r2SCAN predicts that DyVO$_4$ (I4$_1$/amd, No. 141) has a magnetic moment of 0.83 Bohr magnetons per atom.
optB88-vdW predicts that InAlZn2 (P4/mmm) (on the lattice of InAlSn2) has an electronic density of states near the Fermi level (within about 0.2 eV) of 0.488 states/eV per atom and an average band velocity magnitude at E$_F$ of 9.495 10⁵ m/s.
PBEsol predicts that Cs$_2$CaBrClI$_2$ (Immm, No. 71) has a formation energy per atom of -2.01 eV per atom.
PBEsol predicts that Ca2La2O2S3 (C2/m) (remark: doubtful: it relaxed to a cell whose proportions differ from the given one's by over 8%) has a static relative permittivity of 13.3.
LDA gives RuAl2 (Fddd) (-0.5% biaxial strain in the (100) plane) a strain energy E$_s$ of 0.922 meV atom⁻¹ and an average in-plane normal stress (+ tensile, − compressive) of -2.130 GPa.
PBEsol predicts that Mg2ZrGeN4 (Pmn21) has a lowest Γ-point phonon frequency excluding acoustic modes (imaginary reported as negative) of 119.1 cm⁻¹, an average ε$_∞$ of 5.671 and a static refractive index n(0) averaged over directions of 2.381.
SG4 predicts that Ga$_6$AlAsSb$_6$ (Imm2, No. 44) (under uniaxial strain of +1% in the [100] direction) has a computed smallest direct gap of 0.276 eV.
HSE06 predicts that K$_2$SnTaO$_6$ (Fm$\bar{3}$m, No. 225) has a formation energy per atom of -1.96 eV per atom.